[r2SCAN-D4//ωB97X-D3(BJ)] gas-phase DI channel e⁻ + SiHClBr2 → 2e⁻ + SiHClBr⁺ + Br (remark: not checked against measurements): 0 K thermochemical threshold energy = 11.67 eV
[r2SCAN+rVV10//rev-vdW-DF2] SiCl3N(CH3)2 adsorbate on Ru/Si-terminated RuSi(110) in the CsCl structure (remark: the same calculation in rev-vdW-DF2 missed its lab check on binding energies): Gibbs adsorption energy within the harmonic approximation at 200 °C and 10 Pa = 0.44 eV, Gibbs adsorption energy within the harmonic approximation at 300 °C and 10 Pa = 0.71 eV, Gibbs adsorption energy within the harmonic approximation at 400 °C and 10 Pa = 0.97 eV
[LAK on r2SCAN geometries] amorphous InGaZnO4 of low density (5.24 g/cm³), H atom (of a hydroxyl; nearest O at 0.986 and 1.92 Å; its O has Zn at 2.12 Å (which has 4 O), In at 2.29 Å (5 O), In at 2.60 Å (6 O)) at interstitial H (charge +1; as a hydroxyl; nearest metals Zn at 2.6 Å, Zn at 2.6 Å, In at 2.8 Å, In at 2.9 Å and Ga at 3.2 Å) (remark: such values missed their lab check, which had only other elements; a learned potential made the glass): ²H quadrupole coupling constant C_Q = 0.236 MHz, EFG asymmetry parameter η = 0.02
[B2GP-PLYP-D3(BJ)//ωB97X-D3(BJ)] gas-phase dissociative electron attachment e⁻ + AlMe(PH3) → Al(PH3)⁻ + CH3 (remark: not checked against measurements): 0 K thermochemical threshold energy = 2.43 eV
[transition-state theory on HSE06-D3(BJ)//r2SCAN+rVV10] amorphous SiO2 with 4.1 OH per nm², reaction O-[C3H9Si]* + Hf(MeCp)2Me2 → O-Hf(MeCp)2Me* + [C3H9Si]Me (Hf(MeCp)2Me2 = dimethylbis(methylcyclopentadienyl)hafnium) at a full inhibitor layer of (dimethylamino)trimethylsilane (bound by SiMe3(NMe2) + H* → SiC3H9* + C2H7N; 2.8 per nm²), less one molecule per cell,, 1.45 nm² cell, gas at 10 Pa (remark: not checked against measurements; a higher saddle may lie on the way; from a constrained structure, not a true saddle; one patch of a glass that a learned potential made; the slab has a lower form; with estimated vibrations): log10 of the net turnover frequency in s⁻¹ at 150 °C, neglecting competing reactions = -33.7, log10 of the net turnover frequency in s⁻¹ at 250 °C, neglecting competing reactions = -27.7, log10 of the net turnover frequency in s⁻¹ at 350 °C, neglecting competing reactions = -23.6
[DFT-HSE06] missing O atom with S added, near the boundary of amorphous Al2O3 on amorphous InGa3Zn2O8, 0.7 Å from interface 1 on the amorphous Al2O3 side (remark: one site in one model; a lower structure may be missing; includes a wider rearrangement of the stack; an unsure charge correction; not checked against measurements): E_b(S) at E_F = E_V of a-InGa3Zn2O8 (vs. free S atom, E_b > 0 means bound) = 5.19 eV
[PBE0-D3(BJ)] the gas-phase reaction MoCl3(OiPr)2 → MoCl2(OiPr)2 + Cl: Mo-Cl bond distance to the departing ligand in the reactant complex = 2.376 Å, total Wiberg-Mayer bond order to the leaving ligand = 0.66, relaxed bond force constant k_relaxed for the bond that dissociates = 153 N/m, QTAIM charge of the leaving ligand in the reactant = -0.58 e, vertical electronic dissociation energy (unrelaxed fragments) = 376 kJ/mol
[transition-state theory on rev-vdW-DF2//r2SCAN+rVV10] Cl-terminated Si(100)-(2×1) (one Cl per dimer atom), etch step (*Si)2(*SiCl)Si• + CHF3(g) → (*Si)2(*SiCl)SiF + CHF2(g) (the dangling bond taking F from CHF3), in-plane cell area of 1.18 nm² (remark: r2SCAN+rVV10 missed its lab check on barriers; semilocal DFT tends to lower or remove radicals' barriers): log10(r/s⁻¹) for barrier crossing per vacant site from the gas at 1 Torr and 25 °C = -7.0, log10(r/s⁻¹) for barrier crossing per vacant site from the gas at 1 Torr and 250 °C = -2.8, log10(r/s⁻¹) for barrier crossing per vacant site from the gas at 1 Torr and 600 °C = -0.3, log10(k/s⁻¹) for barrier crossing from the adsorbed state at 25 °C = 0.9, log10(k/s⁻¹) for barrier crossing from the adsorbed state at 250 °C = 6.0